cubic TiN (Fm3̄m) (constant hydrostatic P = −2 GPa, tension ∥ [111], other σij relaxed, σ and ε referenced to the state under P alone) was studied in r2SCAN (remark: past the first instability in r2SCAN), where its relative change in volume ΔV/V0 under 45% tensile strain equals 34.5 % and its relative change in volume ΔV/V0 under 47.5% tensile strain equals 35.8 %.